Crystal & Symmetry & Case & Theory & Remark & Result \\
\hline
AgCuSn$_2$ & P4/mmm & - & r2SCAN+rVV10+SOC & doubtful & DOS near E$_F$ (about ±0.2 eV) 0.311 states/eV per atom; average Fermi velocity 10.09 10⁵ m/s \\
TiTaNb$_2$ & F-43m & in the TiTaW$_2$ lattice & HISS+SOC & - & DOS near E$_F$ (about ±0.2 eV) 1.288 states/eV per atom; average Fermi velocity 5.041 10⁵ m/s \\
V$_5$Ni & P2/m & biaxial ε$_∥$ = +1.5%, (001) plane & HISS & - & DOS near E$_F$ (about ±0.2 eV) 0.762 states/eV per atom \\
IrAg$_7$ & Fm-3m & - & GGA-PBEsol & - & DOS near E$_F$ (about ±0.2 eV) 0.415 states/eV per atom \\
B2 PdIn & - & biaxial ε$_∥$ = -1%, (111) plane & WC & - & DOS near E$_F$ (about ±0.2 eV) 0.343 states/eV per atom; average Fermi velocity 10.13 10⁵ m/s; E$_{strain}$ 2.352 meV per atom; mean in-plane stress (negative in compression) -2.255 GPa \\
1T-zirconium(IV) telluride & - & +3% [1-100] uniaxial strain & MS0 & - & DOS near E$_F$ (about ±0.2 eV) 0.223 states/eV per atom; average Fermi velocity 3.814 10⁵ m/s \\
CaScTaAu$_2$ & I-4m2 & - & HISS & - & DOS near E$_F$ (about ±0.2 eV) 0.829 states/eV per atom \\
RuPtNi$_2$Ge$_2$ & P4mm & - & HSE & - & DOS near E$_F$ (about ±0.2 eV) 0.384 states/eV per atom; spin polarization around the Fermi energy -77.33 %; maximum spin magnetic moment on a single atom 1.076 Bohr magnetons \\
ZrV$_4$W & F-43m & - & GGA-PBEsol & - & DOS near E$_F$ (about ±0.2 eV) 1.458 states/eV per atom; modulus of rigidity (Hill average) 29.46 GPa; VRH-averaged elastic modulus E 84.22 GPa; elastic constant C$_{11}$ 230.9 GPa; elastic constant C$_{12}$ 182.0 GPa; elastic constant C$_{44}$ 33.39 GPa \\
Cu4Sn & I4/m & +1.6% biaxial strain in the (001) plane, other dimensions held & optB88-vdW & - & DOS near E$_F$ (about ±0.2 eV) 0.275 states/eV per atom; E$_{strain}$ 5.510 meV per atom; mean in-plane stress (negative in compression) 3.848 GPa \\
Cu3Au-type Pt$_3$Cd & - & biaxial ε$_∥$ = -1.6%, (001) plane & GAM & - & DOS near E$_F$ (about ±0.2 eV) 1.023 states/eV per atom; average Fermi velocity 3.793 10⁵ m/s; E$_{strain}$ 4.608 meV per atom; mean in-plane stress (negative in compression) -2.804 GPa \\
PtAg$_3$ & Pm-3m & - & LDA & doubtful & DOS near E$_F$ (about ±0.2 eV) 0.301 states/eV per atom \\